Calculated properties

Calculations on La4PdCuZn2 (P-6m2) with HSE06+D3(BJ) (remark: doubtful: it relaxed to a cell whose proportions differ from the given one's by over 8%) yield a density of states within about 0.2 eV of the Fermi level of 0.872 states/eV per atom.